Compound & System & Theory & Remark & Result \\
\hline
O vacancy with 2 N in place of 2 O beside it near the interface of amorphous HfO$_{2}$ on amorphous InGa$_{3}$Zn$_{2}$O$_{8}$ & depth in a-HfO$_{2}$ = 0.2 Å, relative to interface 1 & TASK & one site in one model; the glass itself may hold the carrier; includes a wider rearrangement of the stack; the defect moves or rebonds away from this site; a nearby site is lower; a lower state of another sort isn't counted; the same calculation in HSE06 missed its lab check & defect level (+5/+3) above E$_{V}$ of a-InGa$_{3}$Zn$_{2}$O$_{8}$ 0.74 eV \\
C_O-H complex near the a-Al$_{2}$O$_{3}$/a-InGa$_{3}$Zn$_{2}$O$_{8}$ interface & depth in a-InGa$_{3}$Zn$_{2}$O$_{8}$ = 1.0 Å, relative to interface 1 & TASK & one site in one model; a metastable level in HSE06; the glass itself may hold the carrier; the passivant doesn't stay bonded at the defect; a nearby site is lower; a lower state of another sort isn't counted; includes a wider rearrangement of the stack; an unsure charge correction; the same calculation in HSE06 missed its lab check & defect level (+4/+3) above E$_{V}$ of a-InGa$_{3}$Zn$_{2}$O$_{8}$ 2.55 eV \\